Formula & System & Functional & Net spin on all the C atoms [electrons] & Net spin on all the Si atoms [electrons] & Net spin on all the Ti atoms [electrons] \\
\hline
4H-silicon carbide & pair made of a Si monovacancy and a Ti substitutional on Si, 4H polytype, charge -3, spin 1/2, on the hexagonal site of Si and the quasi-cubic site of Si, about C1 symmetry & HSE & 0.95 & 0.04 & 0.01 \\